Q: What does PBEsol give for the (010) surface of TiSnO4 (Cmmm) (6.7 Å film)?
A: The mean nearest-neighbour distance is 1.945 Å, the extent of the slab's atomic coordinates along the surface normal is 6.002 Å and the shortest interatomic distance d_min is 1.841 Å.

Task: estimate the PBEsol result for B-site Sn (Sn_B) in calcite-type GaBO₃ (R3̄c) (1 in 8).
Answer: calculated maximum gap around the Fermi energy 3.064 eV and calculated energy separation between the highest filled and lowest empty states 0.000 eV

Task: estimate the PBE+D3(BJ) result for a sheet of 3R-MoSSe (R3m) (3 layers) (remark: doubtful).
Answer: electron affinity χ 5.45 eV

Q: What does PBE+D3(BJ) give for a two-dimensional structure of BiSbSeTe₂ (P2₁/m) (2 layers)?
A: The energy of cleavage is 0.43 J m⁻².

Q: What does PBEsol give for Ge-site Al (Al_Ge) (site 3 of 5) in SiGe₅N₈ (Pm) (1 in 10) (remark: doubtful: the moment doesn't fit the electron count, so bands are partly filled on this k-mesh)?
A: The M_tot per cell is 0.572 μB and the largest atomic spin magnetic moment is 0.131 μB.

Task: estimate the PBEsol result for a neutral missing In atom (v_In) (site 1 of 6) in In₆AsSb₅ (P3m1) (36-atom cell) (remark: doubtful: the moment doesn't fit the electron count, so bands are partly filled on this k-mesh).
Answer: calculated energy separation between the highest filled and lowest empty states 0.000 eV

Q: What does MACE-MPA-0 (machine-learned potential) give for Zr4MnAl7 (Amm2)?
A: The VRH shear modulus G is 70.52 GPa, the aggregate Young's modulus Y (VRH) is 175.9 GPa, the Γ-point frequency of the computational cell's topmost phonon branch is 394.1 1/cm, the mixing enthalpy with respect to P63/mmc ZrMn₂ and P63/mmc ZrAl₂ is -18.28 meV/atom, the Hill-averaged Poisson ratio is 0.247 and the longitudinal acoustic velocity (polycrystalline average) is 6.595 km s⁻¹.

Task: estimate the PBE result for Zn substituting for In in InPbTe2 (R-3m) (1 in 7) (remark: doubtful).
Answer: DOS near EF (about ±0.4 eV) 0.395 states/eV per atom

Q: What does PBEsol give for a (001) slab of CrSb₂ (Pnnm) (4.7 Å film)?
A: The magnetic moment is 1.13 Bohr magnetons per atom.

Task: estimate the HSE06 result for Cl-site Br (Br_Cl) in a sheet of CdCl₂ (1 in 24).
Answer: ionization potential (IP) 8.76 eV

Task: estimate the SevenNet-0 (machine-learned potential) result for Co2NiSi6 (P-3m1).
Answer: V/N 13.0 A^3/atom

Task: estimate the PBEsol result for a (112̄0) slab of TiNbC₂ (R3̄m) (6.2 Å film).
Answer: DOS near EF (about ±0.2 eV) 0.571 states/eV per atom

Task: estimate the EAM (force field) result for the (100) surface of γ-TiCu (P4/nmm) (4.6 Å film).
Answer: surface energy 1.70 J m⁻²

Q: What does PBEsol give for a (100) slab of SrAgSeF (P4/nmm) (4.2 Å film)?
A: The ionization potential (IP) is 4.48 eV.

Task: estimate the PBE+D3(BJ) result for a two-dimensional structure of Hf₂TiS₆ (C2/m) (1 layer).
Answer: electron band mass 0.53 mₑ

Q: What does EAM (force field) give for L10 AgAu?
A: The mixing energy relative to Au and Ag in the Fm3̄m structure is 1.001 meV/atom.

Q: What does PBEsol give for a (0001) slab of Te-I (8.0 Å film)?
A: The WF is 4.95 eV.
As measured, Te (hexagonal, P3121) has a work function of 4.95 eV.

Q: What does PET-OMat-S (machine-learned potential) give for a (110) slab of TiMo₄ (I4/m) (5.0 Å film)?
A: The surface energy is 3.07 J m⁻².

Task: estimate the PET-OMAD-S (machine-learned potential) result for Pb₄SnSeTe₄ (R3m).
Answer: bulk modulus 42 GPa

Task: estimate the vdW-DF-cx result for a (100) slab of Y₂Pd₂Pb (P4/mbm) (3.9 Å film) (remark: doubtful).
Answer: DOS near EF (about ±0.2 eV) 0.681 states/eV per atom

Q: What does PBE give for the (100) surface of Ga2AlP3 (I-4m2) (5.8 Å film)?
A: The calculated minimum direct band gap is 0.679 eV.

Task: estimate the PET-MAD-S 1.6 (machine-learned potential) result for a neutral missing As atom (v_As) (next to 3 Mg and 1 Sn) in MgSnAs₂ (R3m) (28-atom cell, from the pure elements).
Answer: E_form 1.17 eV

Task: estimate the PBEsol result for Ge-site Bi (Bi_Ge) in GeSiO₄ (C2) (1 in 6).
Answer: lattice parameter a 9.017 Å, b 5.114 Å, cell length c 8.573 Å, average distance from the impurity site to the 4 nearest atoms 2.108 Å and relative change in mean atomic volume 4.387 %

Q: What does PBEsol give for InCo (Pm3̄m)?
A: The lattice parameter a is 3.075 Å, the density ρ is 9.920 g/cm³, the mean nearest-neighbour distance is 2.663 Å and the shortest interatomic distance d_min is 2.663 Å.

Q: What does PET-OMAD-S (machine-learned potential) give for a (010) slab of TiGeSi (Fdd2) (6.5 Å film)?
A: The surface energy is 1.87 J m⁻².

Task: estimate the PBEsol result for a (112̄0) slab of CdZnSeTe (R3m) (6.4 Å film).
Answer: surface energy 0.35 J m⁻²

Task: estimate the PBE result for Mg-site Co (Co_Mg) in calcite-type MgCO₃ (1 in 8).
Answer: calculated energy separation between the highest filled and lowest empty states 0.778 eV

Task: estimate the r²SCAN+rVV10 result for the (100) surface of BaZnAsF (P4/nmm) (8.4 Å film).
Answer: ionization potential (IP) 3.76 eV

Task: estimate the PBEsol result for a neutral missing Pt atom (v_Pt) in Fe₃Pt₄Ni₅ (P2/m) (24-atom cell).
Answer: average outward relaxation of the first-neighbor shell around the defect -0.059 Å and max. displacement of host atoms 0.117 Å

Q: What does rev-vdW-DF2 give for a (001) slab of NiAs₂ (about 9 Å thick)?
A: The DOS near EF (about ±0.2 eV) is 0.480 states/eV per atom.

Q: What does AM05 give for Hg₅ZnSe₃Te₃ (Cm) (remark: doubtful: it includes the strain energy of another functional's geometry)?
A: The heat of formation is -0.25 eV per atom.

Task: estimate the PBEsol result for a two-dimensional structure of In₃Ga₅Se₈.
Answer: mean nearest-neighbour distance 2.490 Å, vertical distance between the top and bottom atoms 5.224 Å, lattice parameter a 7.663 Å, b 13.30 Å, mean interatomic distance between indium and its 4 nearest neighbouring atoms 2.619 Å and mean interatomic distance between gallium and its 4 nearest neighbouring atoms 2.495 Å